First-principles data

1. Σ9 (221)[1-10] symmetric tilt grain boundary in face-centred cubic Cu with S replacing Cu at the boundary, 1 S per 0.39 nm² of GB, tension ⊥ GB, 0 K, fixed lateral cell, 80-site bicrystal, min. lateral size 5.1 Å, GB–GB distance 12 Å, ε = 0 at the clean bicrystal's length: r²SCAN distance between the Cu-S neighbours that the load stretches most (at 0% strain) 2.47 Å, largest void radius r$_{void}$ to the nearest atomic center at ε = 0% 1.9 Å